According to rSCAN, a neutral Al vacancy (site 2 of 2) in Sc2In3Al3N8 (space group Cmm2) (32-atom cell) has a net spin moment of the cell of 2.999 μB and a largest spin moment on one atom of 0.529 μB.

At the DFT (LDA) level, a neutral B vacancy in a sheet of BN (32 atoms per supercell) shows a net spin moment of the cell of 3 μB and a largest spin moment on one atom of 0.808 μB.

According to DFT-PBE, Cd substituting for In in ordered Sc$_{0.75}$In$_{0.25}$N (space group Pmmm) (substitution level 1/4) (remark: doubtful) has a net spin moment of the cell of 0.275 μB and a largest spin moment on one atom of 0.032 μB.

At the DFT-PBE level, As substituting for C (site 3 of 10) in TiSiC$_2$ (space group Cm) (substitution level 1/20) shows a net spin moment of the cell of 0.916 μB and a largest spin moment on one atom of 0.094 μB.

According to DFT-PBE, Mo substituting for In (site 1 of 2) in ordered InGa$_{0.5}$Al$_{0.5}$S$_3$ (space group R3) (substitution level 1/6) has a net spin moment of the cell of 3.005 μB and a largest spin moment on one atom of 2.188 μB.

According to DFT-PBEsol, a neutral F vacancy (site 1 of 2) in ferruccite (NaBF$_4$) (36 atoms per supercell) has a net spin moment of the cell of 1 μB and a largest spin moment on one atom of 0.130 μB.

At the vdW-DF level, Sb substituting for S (site 1 of 2) in LiHS (space group Pmc2$_1$) (substitution level 1/8) shows a net spin moment of the cell of 1 μB and a largest spin moment on one atom of 0.608 μB.

According to DFT (LDA), a neutral W-on-S antisite defect in 2H-WS$_2$ (24 atoms per supercell) has a net spin moment of the cell of 2 μB and a largest spin moment on one atom of 1.459 μB.

According to DFT-PBEsol, B substituting for C (site 1 of 2) in SiCO$_4$ (space group P1) (substitution level 1/4) has a net spin moment of the cell of 1 μB and a largest spin moment on one atom of 0.159 μB.

According to DFT-HSE06, a neutral native Sb interstitial in InGaAlSb$_3$ (space group Imm2) (30 atoms per supercell) (remark: doubtful) has a net spin moment of the cell of 1 μB.

According to PBE0, As substituting for Se (site 1 of 2) in MoSSe (space group P-6m2) (substitution level 1/12) (remark: doubtful) has a net spin moment of the cell of 0.001 μB and a largest spin moment on one atom of 0.001 μB.

According to RPBE, a neutral Sr vacancy in fluorite SrF2 (space group Fm-3m) (24-atom cell) has a net spin moment of the cell of 2 μB and a largest spin moment on one atom of 0.193 μB.

According to PBE+D4, a neutral native Al interstitial in Al$_2$Se$_3$ (space group R3) (40 atoms per supercell) (remark: doubtful) has a net spin moment of the cell of 0.500 μB and a largest spin moment on one atom of 0.149 μB.

According to PBE+D3(BJ), Sn substituting for Al in T2-MgAl$_2$C$_2$ (substitution level 1/12) (remark: doubtful) has a net spin moment of the cell of 0.122 μB and a largest spin moment on one atom of 0.019 μB.

At the WC level, a neutral Li vacancy (site 3 of 8) in Li16TaNbP8O (space group R3) (27-atom cell) (remark: doubtful) shows a net spin moment of the cell of 0.341 μB and a largest spin moment on one atom of 0.023 μB.

At the r2SCAN+D3(BJ) level, Te substituting for I in AgI (space group I-4m2) (+3% biaxial strain in the (001) plane, 1/16 doping) (remark: doubtful: the moment doesn't fit the electron count, so bands are partly filled on this k-mesh) shows a net spin moment of the cell of 0.730 μB and a largest spin moment on one atom of 0.129 μB.